Simulation summary

Within r2SCAN, a (010)-oriented YScMn₂CSi₂ surface (#8) (t_film = 7.4 Å) is found to have a surface energy per unit area of 2.0 J/m^2. a (110)-oriented Hf₂Pt₂GaBi surface (#122) (t_film = 8.9 Å) was studied in PBEsol, where its surface energy per unit area equals 1.7 J/m^2. a (100)-oriented Ba₂MgAs₂ surface (#36) (t_film = 9.1 Å) was studied in SCAN+rVV10 (remark: doubtful: it includes the strain energy of another functional's geometry), where its surface energy per unit area equals 0.9 J/m^2. The (11-20) surface of Ta2WMoC4 (P3m1) (5.9 Å film) was studied in optB88-vdW (remark: doubtful: it includes the strain energy of another functional's geometry), where its surface energy per unit area equals 3.3 J/m^2. Within N12, a (100)-oriented Ca₆IrAg₅ surface (#65) (t_film = 7.6 Å) (remark: doubtful: it includes the strain energy of another functional's geometry) is found to have a surface energy per unit area of 0.7 J/m^2. a (112̄0)-oriented Au₂Cu₂Sn₃Bi surface (#156) (t_film = 6.4 Å) was studied in PBEsol, where its surface energy per unit area equals 0.8 J/m^2. a (100)-oriented Ir₂Si surface (#62) (t_film = 10.5 Å) was studied in LDA (remark: doubtful: it includes the strain energy of another functional's geometry), where its surface energy per unit area equals 3.1 J/m^2. Within PBEsol, a (001)-oriented Sc₃Se surface (#63) (t_film = 16.9 Å) is found to have a surface energy per unit area of 1.5 J/m^2. Within r2SCAN, a (112̄0)-oriented germanium carbide surface (#187) (t_film = 6.4 Å) is found to have a surface energy per unit area of 1.9 J/m^2. Within r2SCAN+SOC, a (100)-oriented VPt₂Pd₆ surface (#69) (t_film = 3.8 Å) (remark: doubtful: it includes the strain energy of another functional's geometry) is found to have a surface energy per unit area of 1.9 J/m^2. Within r2SCAN, the (001) surface of Hf4TiC2N3 (Immm) (7.9 Å film) is found to have a surface energy per unit area of 4.1 J/m^2. a (110)-oriented rock-salt thulium arsenide surface (t_film = 6.1 Å) was studied in MACE-MPA-0 (machine-learned potential), where its surface energy per unit area equals 1.5 J/m^2. Within PET-MAD-S 1.6 (machine-learned potential), a (010)-oriented KTlCdSnTe₄ surface (#23) (t_film = 12.6 Å) is found to have a surface energy per unit area of 0.2 J/m^2. The (110) surface of Hf2MoPtSi2 (Pmn21) (9.7 Å film) was studied in HSE06 (remark: doubtful: it includes the strain energy of another functional's geometry), where its surface energy per unit area equals 2.4 J/m^2. a (110)-oriented TaWGe₂Si₂ surface (#123) (t_film = 4.6 Å) was studied in HSE06 (remark: doubtful: it includes the strain energy of another functional's geometry), where its surface energy per unit area equals 2.0 J/m^2. a (100)-oriented MgLaIrGe₂ surface (#119) (t_film = 10.4 Å) was studied in HSE06 (remark: doubtful: it includes the strain energy of another functional's geometry), where its surface energy per unit area equals 1.4 J/m^2. Within rev-vdW-DF2, a (010)-oriented Ba₆PtS₅ surface (#12) (t_film = 6.7 Å) (remark: doubtful: it includes the strain energy of another functional's geometry) is found to have a surface energy per unit area of 0.9 J/m^2. a (112̄0)-oriented InAl₃As₃Sb surface (#156) (t_film = 6.2 Å) was studied in r2SCAN+rVV10+SOC (remark: doubtful: it includes the strain energy of another functional's geometry), where its surface energy per unit area equals 0.8 J/m^2. Within sX-LDA, a (010)-oriented MgZn₂S₃ surface (#44) (t_film = 5.8 Å) (remark: doubtful: it includes the strain energy of another functional's geometry) is found to have a surface energy per unit area of 0.7 J/m^2. Within PET-OMat-S (machine-learned potential), the (110) surface of TiFe2Si (Fm-3m) (6.0 Å film) is found to have a surface energy per unit area of 2.6 J/m^2. Within r2SCAN+D3(BJ), a (110)-oriented cadmium polonide surface (#216) (t_film = 9.5 Å) (remark: doubtful: it includes the strain energy of another functional's geometry) is found to have a surface energy per unit area of 0.3 J/m^2. a (100)-oriented Li₂RaSiS₄ surface (#121) (t_film = 16.5 Å) was studied in r2SCAN, where its surface energy per unit area equals 0.5 J/m^2. The (110) surface of TiW3 (Fm-3m) (4.4 Å film) was studied in r2SCAN, where its surface energy per unit area equals 3.0 J/m^2. Within PBEsol, a (100)-oriented Y₂Ni₂Cu₃ surface (#12) (t_film = 4.4 Å) is found to have a surface energy per unit area of 1.2 J/m^2. Within r2SCAN, the (100) surface of YPtZnAl2 (I4mm) (8.2 Å film) is found to have a surface energy per unit area of 1.5 J/m^2. a (001)-oriented YNiGa₂ surface (#63) (t_film = 9.9 Å) was studied in r2SCAN, where its surface energy per unit area equals 1.6 J/m^2. Within LDA, a (100)-oriented uranium dibismuthide surface (#129) (t_film = 8.8 Å) (remark: not the ground state; doubtful: it includes the strain energy of another functional's geometry) is found to have a surface energy per unit area of 1.0 J/m^2. The (110) surface of Hf5Zn3 (P4/mmm) (11.3 Å film) was studied in PBEsol, where its surface energy per unit area equals 2.0 J/m^2. a (010)-oriented BaAg surface (#62) (t_film = 7.3 Å) was studied in r2SCAN, where its surface energy per unit area equals 0.5 J/m^2. Within SG4, a (010)-oriented Cd₂ZnS₂Te surface (#44) (t_film = 6.3 Å) (remark: doubtful: it includes the strain energy of another functional's geometry) is found to have a surface energy per unit area of 0.4 J/m^2. Within PBEsol, a (101)-oriented K₂MnCl₄Br₂ surface (#139) (t_film = 5.7 Å) is found to have a surface energy per unit area of 0.1 J/m^2. The (110) surface of Mo5Pt4 (I4/mmm) (5.9 Å film) was studied in MEAM (force field), where its surface energy per unit area equals 2.4 J/m^2.